First-principles data

| formula | space group | system | method | remark | ordinary weak-field Hall coefficient at 295 K (negative if electron-like) [×10⁻¹⁰ m³/C] |
|---|---|---|---|---|---|
| Ni2W3N | P4_132, #213 | crystal structure from r2SCAN | PBEsol + Boltzmann transport with a constant mean free path | the same calculation in r2SCAN missed its lab check | 1.73 |